When Pt5AuP (P4/mmm) is calculated with LDA (VWN), the calculated band gap is 0.00 eV.